Calculated properties

| Compound | Symmetry | Case | Method | Remark | Result |
|---|---|---|---|---|---|
| initially bare Si0.5Ge0.5(100), with buckled dimers (p(2×2)), after adsorbing 19.6 O per nm² | - | removal of one surface atom as SiO(g), 1.23 nm² cell | RPBE//r2SCAN+rVV10 | not checked against measurements; a rebuilt layer, which a real surface needn't reach; an upper bound; one random arrangement of the alloy | removal energy (at the easiest site found, with any ligands taken from the surface) 3.69 eV |
| reactant complex of the gas-phase abstraction Ru(dmbd)(CO)3 + Br → Ru(CH3C(CH2)C(CH2)CH2)(CO)3 + HBr | - | doublet; dmbd: 2,3-dimethylbutadiene | ωB97X-D3(BJ) | - | C-H distance (bond that the reaction breaks) 1.10 Å; C-H Mayer bond order (bond that the reaction breaks) 0.94; Br-H distance (bond that the reaction forms) 2.70 Å; Br-H Mayer bond order (bond that the reaction forms) 0.02 |
| gaseous Nb(iPr)F4 | - | name: tetrafluoro(isopropyl)niobium | binary-encounter-Bethe (BEB) theory on G0W0 levels//ωB97X-D3(BJ) | not checked against measurements | peak total electron-impact ionization cross section 16.9 Å²; electron energy at the peak of the ionization cross section 94 eV |
| alpha-Al2O3 | R-3c | Zr on Al's site next to interstitial H, charge -1, spin 1/2, about C1 symmetry, nucleus: O with 4 Al at 1.85 to 1.99 Å, 3.21 Å from the atom with the most spin | r2SCAN on HSE06 geometries | in a test radical the isotropic part was over 25% off the all-electron value | isotropic ¹⁷O hyperfine coupling a -8.17 MHz; axial ¹⁷O hyperfine coupling b (A∥ = a + 2b) -1.07 MHz |
| HfSiO4 (hafnium silicate) | I41/amd, No. 141 | F_O-P_Si, charge +1, spin 1/2, about Cs symmetry, nucleus: O with 1 Si at 1.65 Å and 2 Hf at 2.16 to 2.24 Å, 2.57 Å from the atom with the most spin | hybrid DFT (HSE06) | this charge is never the stable one | net p spin on the atom (in its PAW sphere) 0.046 electrons |
| P63mc GaN containing 1.2×10²¹ cm⁻³ of Ca_Ga substitutional defects (2.78% of Ga sites) | - | periodic charge-neutral doping, pristine r2SCAN lattice constants, SOC not included | LAK on r2SCAN geometries | not checked against measurements; its carriers are neither clearly free nor bound; the valence band edge is ill-defined | shift on doping of the lowest level into which the valence band edge splits (minority spin) -0.107 eV; spectral weight of the lowest level into which the valence band edge splits (minority spin) 48 %; shift on doping of the second-lowest level into which the valence band edge splits (minority spin) 0.166 eV; spectral weight of the second-lowest level into which the valence band edge splits (minority spin) 48 % |
| a parallel bilayer of WSi2N4 sliding from AbBcBbA BcCaCcB to AbBcBbA CaAbAaC stacking | - | at -2% biaxial strain, sites lettered from the bottom, anions in capitals | rev-vdW-DF2 | the same calculation in r2SCAN+rVV10 missed its lab check | width of a shear domain wall (Frenkel-Kontorova model) 8.10 nm |
| a free-standing (-111) film of 6 cation layers cut from monoclinic (P21/c) ZrO2 | - | with 2 H2O taken up on each face, doped with 1 Sr for Zr and 1 O vacancy per 44 Å² cell, dopants in the outermost cation layer | one-shot HSE06 on r2SCAN+rVV10 orbitals and geometries | not checked against measurements; includes a lasting rearrangement of the host | solution energy (taking up rock-salt SrO and giving off monoclinic ZrO2) -0.581 eV per Sr |
| OH adsorbed on hydroxylated monoclinic ZrO2(001), with 7.5 bridging OH per nm² | - | molecular adsorption, coverage 0.93 nm⁻² | r2SCAN+rVV10 | not checked against measurements | adsorption energy (negative if bound) -1.43 eV |
| surface reaction Al(CH3)2* + ZrF4* → Al(CH3)2F* + ZrF3* on Al-terminated D0_23-ZrAl3(110) | - | - | rev-vdW-DF2 | this method puts whole depositions too far uphill | reaction energy (each species adsorbed separately) 0.46 eV |
| amorphous InGaZnO_x (In/Ga/Zn molar ratio 3/2/1) | - | O atom (bonded to 3 In and 1 Zn at 2.02 to 2.21 Å), quenched, defect-free, sample ID 4 | HSE06 on r2SCAN geometries | such values missed their lab check; a learned potential made the glass | quadrupole coupling C_Q of ¹⁷O 1.66 MHz |
| O(2×2)/Ru(0001) surface with hcp-site O at 1/4 ML coverage | - | O atom (bonded to C; one of 3 alike) of intact adsorbed Cr(CO)6, θ = 0.99 nm⁻² | r2SCAN on r2SCAN+rVV10 geometries | at best metastable, as a reacted form is lower | Bader charge of O (ground state) -1.11 e; Bader charge of O (with the core hole, counting its charge) -0.71 e; adsorbate's gain of Bader electrons with the core hole (which overstates the charge transfer) 0.87 |
| amorphous In-Ga oxide (In:Ga = 3:1) | - | In atom (bonded to 5 O; 3.85 Å from the defect) at an O vacancy holding one H (charge -1; as H on metal; the missing O was bonded to 4 In; nearest metals In at 1.7 Å, In at 2.3 Å, In at 2.4 Å, In at 2.7 Å and In at 3.2 Å) | DFT (r2SCAN) | not checked against measurements; a learned potential made the glass; it may ionize in a larger cell; metals trap two of the electrons, and in HSE06 such forms are almost never as stable as charge +1; without the cell's charged background, about 0.2 eV higher per unit of positive charge; with the core hole its sign may differ | initial-state In 1s binding-energy shift (relative to its element's mean in the defect-free film) -0.02 eV; initial-state In 1s binding-energy shift (relative to the same atom without the defect) -0.12 eV |
| bare θ-TaN(0001), ending in Ta | - | C atom (in C2H6Si; bonded to 3 H and Si, and to Ta of the surface) of reacted SiMe3Cl (split into C2H6Si (on Ta), CH3 (on Ta) and Cl (on Ta)), θ = 1.12 nm⁻² | r2SCAN on r2SCAN+rVV10 geometries | the surface is metastable, as it has a lower form; other products may be lower | Bader charge of C (ground state) -0.76 e; Bader charge of C (with the core hole, counting its charge) -1.42 e; adsorbate's gain of Bader electrons with the core hole (which overstates the charge transfer) 0.71 |
| otherwise hydrogen-covered silicon (110) face | - | band of the Si-Cl stretch of Cl bonded to Si (one mode per cell) at the reacting site after the step GeCl4(g) → GeCl3* + Cl* (at two bonded surface atoms (bare Si and bare Si)), supercell cross-section 1.3 nm² | r2SCAN+rVV10 | the product may have lower forms | harmonic wavenumber 522 cm-1; harmonic wavenumber with D in place of H 523 cm-1 |
| fluorinated (110)-oriented rutile SnO2 with a surface fluorine concentration of 9.3 atoms nm⁻² | - | reaction Sn* + 4 F* + 4 H2(g) → Sn vacancy + SnH4(g) + 4 HF(g) at a top Sn atom (originally bonded to 5 O and 1 F), 1.29 nm^2 surface supercell | ωB97M-V//r2SCAN+rVV10 | r2SCAN+rVV10 missed its lab check on which materials etch; sensitive to the slab's thickness; the last uptake includes an O atom's return to its site | overall reaction energy per atom removed 7.08 eV |